Simulation summary

r²SCAN run on CSi3 in P-4m2 finished: lattice parameter a = 3.450 Å, c = 9.853 Å, crystallographic density Dx = 2.726 g/cm^3, mean nearest-neighbour distance = 2.090 Å, average distance between C and its 4 nearest neighbours = 1.993 Å
GGA-PBEsol run on SbSn4Sr3 in I4/mcm finished: lattice parameter a = 8.834 Å, c = 12.53 Å
r²SCAN+rVV10 run on 2H-MoS2 in P63/mmc, Ge substituting for Mo, 1 in 8 finished: lattice parameter a = 3.222 Å, c = 12.27 Å, average distance from the impurity site to the 6 nearest atoms = 2.424 Å, volumetric strain based on volume per atom = 1.743 %
r²SCAN run on Al2MoTi2 in P-1 finished: lattice parameter a = 2.834 Å, cell length b = 4.429 Å, c = 6.827 Å, crystallographic density Dx = 5.133 g/cm^3, mean nearest-neighbour distance = 2.632 Å, average distance between Ti and its 14 nearest neighbours = 2.928 Å
r²SCAN run on BaGeRhSr in R3m finished: lattice parameter a = 4.347 Å, c = 25.84 Å
r²SCAN run on Sc3AuAl2 in P4/mmm finished: lattice parameter a = 3.425 Å, c = 9.891 Å, crystallographic density Dx = 5.523 g/cm^3, mean nearest-neighbour distance = 2.918 Å, average distance between Au and its 8 nearest neighbours = 2.919 Å
r²SCAN run on CoMg2RhSb2 in C2/c, Pb_Sb, 1-in-8 replacement finished: lattice parameter a = 8.572 Å, cell length b = 12.44 Å, c = 6.023 Å, average distance from the impurity site to the 10 nearest atoms = 2.941 Å, volumetric strain based on volume per atom = 0.631 %
GGA-PBEsol run on Au3Cu, (0001) film, about 12 Å thick ({0001} on the underlying hexagonal axes) finished: lattice parameter a = 5.574 Å, mean nearest-neighbour distance = 2.749 Å, separation of the outermost nuclei along the surface normal = 9.426 Å
r²SCAN+D3(BJ) run on O1-NiO2 in P-3m1, Bi substituting for Ni, 1 in 9 finished: lattice parameter a = 2.851 Å, c = 4.406 Å, average distance from the impurity site to the 6 nearest atoms = 2.094 Å, volumetric strain based on volume per atom = 5.976 %
HSE run on silica in P6_322, Pt_Si, 1-in-12 replacement finished: lattice parameter a = 4.986 Å, c = 8.770 Å, average distance from the impurity site to the 4 nearest atoms = 1.917 Å, volumetric strain based on volume per atom = -1.231 %
r²SCAN run on AlCu7Y2 in P-4m2 finished: lattice parameter a = 3.820 Å, c = 10.91 Å
r²SCAN run on In6GaAs3Sb4 in Cm finished: lattice parameter a = 19.40 Å, cell length b = 4.463 Å, c = 10.89 Å, crystallographic density Dx = 5.574 g/cm^3, mean nearest-neighbour distance = 2.675 Å, conventional unit cell angle β = 111.8 degrees
r²SCAN run on Al2LaPd4Y in P-6m2 finished: lattice parameter a = 4.388 Å, c = 9.472 Å
r²SCAN run on GeNi2SiTa2 in Pmc2_1, Al_Si, 1-in-4 replacement finished: lattice parameter a = 3.717 Å, cell length b = 7.104 Å, c = 6.238 Å, average distance from the impurity site to the 9 nearest atoms = 2.549 Å, volumetric strain based on volume per atom = 0.813 %
GGA-PBEsol run on L12 Fe3Pt, Cd_Pt, 1-in-8 replacement finished: lattice parameter a = 3.680 Å, average distance from the impurity site to the 12 nearest atoms = 2.630 Å, volumetric strain based on volume per atom = 0.533 %
r²SCAN run on FNa3Po in Pm-3m finished: lattice parameter a = 4.749 Å
r²SCAN+rVV10 run on MoTe8V2W in P3m1, Cr_Mo, 1-in-4 replacement (remark: doubtful) finished: lattice parameter a = 3.579 Å, c = 28.10 Å, average distance from the impurity site to the 6 nearest atoms = 2.697 Å, volumetric strain based on volume per atom = 0.231 %
r²SCAN run on Mg5Ni3O8 in R-3m finished: lattice parameter a = 5.930 Å, c = 14.42 Å
r²SCAN run on Rh4SbZn3 in I4/mmm finished: lattice parameter a = 4.323 Å, c = 12.08 Å, crystallographic density Dx = 10.73 g/cm^3, mean nearest-neighbour distance = 2.605 Å, shortest interatomic distance = 2.592 Å
r²SCAN run on CoCs2FS2 in P-3m1, K_Cs, 1-in-8 replacement finished: lattice parameter a = 3.656 Å, c = 11.22 Å, average distance from the impurity site to the 3 nearest atoms = 2.642 Å, volumetric strain based on volume per atom = -2.092 %
GGA-PBEsol run on AuLa2LiO2Se2 in P-4m2, Cd_Li, 1-in-4 replacement finished: lattice parameter a = 4.095 Å, c = 9.078 Å, average distance from the impurity site to the 8 nearest atoms = 2.863 Å, volumetric strain based on volume per atom = 2.274 %
GGA-PBEsol run on Co3Fe2 in R-3m (remark: not the ground state) finished: lattice parameter a = 2.453 Å, c = 30.32 Å, crystallographic density Dx = 9.099 g/cm^3, mean nearest-neighbour distance = 2.451 Å, shortest interatomic distance = 2.450 Å
r²SCAN run on MoP in P3m1, Na substituting for Mo, 1 in 18 finished: lattice parameter a = 3.254 Å, c = 3.189 Å, average distance from the impurity site to the 6 nearest atoms = 2.554 Å, volumetric strain based on volume per atom = 1.390 %
r²SCAN run on CrMn4O8 in C2/m, Zn_Mn (site 2 of 3), 1-in-8 replacement (remark: not the ground state) finished: lattice parameter a = 10.28 Å, cell length b = 5.718 Å, c = 6.007 Å, average distance from the impurity site to the 6 nearest atoms = 2.146 Å, volumetric strain based on volume per atom = -1.094 %